Simulation summary

nine-layer rhombohedral barium ruthenate / DFT (r2SCAN) / modulus of elasticity in shear: 45 GPa / elastic modulus (E): 120 GPa
iota-phase Ce7O12 / r2SCAN+rVV10 / modulus of elasticity in shear: 61 GPa / elastic modulus (E): 160 GPa
LaMg4Zn2 [Pnnm] / DFT (r2SCAN) / modulus of elasticity in shear: 21 GPa / elastic modulus (E): 54 GPa
Ho2MgFe3 [R-3m, No. 166] / DFT (r2SCAN) / modulus of elasticity in shear: 36 GPa / elastic modulus (E): 92 GPa
Zn3TeS2 [Imm2, No. 44] / DFT (r2SCAN) / modulus of elasticity in shear: 32 GPa / elastic modulus (E): 82 GPa
W4MoO12 [P1, No. 1] / r2SCAN+U / modulus of elasticity in shear: 97 GPa / elastic modulus (E): 244 GPa
Ba3ZnO4 [P21/m] / DFT (r2SCAN) / modulus of elasticity in shear: 21 GPa / elastic modulus (E): 59 GPa
Y4Ga2O [P21/m] / DFT (PBEsol) / modulus of elasticity in shear: 27 GPa / elastic modulus (E): 72 GPa
Sc7Cu2Te2 [Imm2, No. 44] / DFT (r2SCAN) / modulus of elasticity in shear: 40 GPa / elastic modulus (E): 101 GPa
Co7Pt3 [C2/m, No. 12] / DFT (r2SCAN) / modulus of elasticity in shear: 95 GPa / elastic modulus (E): 247 GPa
Fe3Ir8 [C2/m, No. 12] / DFT (r2SCAN) / modulus of elasticity in shear: 163 GPa / elastic modulus (E): 415 GPa
La3ScS6 [R-3, No. 148] / r2SCAN+rVV10 / modulus of elasticity in shear: 18 GPa / elastic modulus (E): 50 GPa